Computed values

r2SCAN gives an argon interstitial in YAG (Y$_3$Al$_5$O$_{12}$) (remark: the guest may have taken a host atom's site) a d$_{min}$(Ar–Al), q = +2 of 2.50 angstrom.